Within r2SCAN+rVV10, SiMe3(NMe2) adsorbed on hydroxylated bixbyite In2O3(111), with 3.4 bridging OH per nm² (undissociated, 0.56 molecules/nm²) is found to have a d$_{min}$(N_ads-In_surf) of 2.71 angstrom, a largest Si-N bond length change upon adsorption of 0.066 angstrom and a largest C-N bond length change upon adsorption of 0.028 angstrom.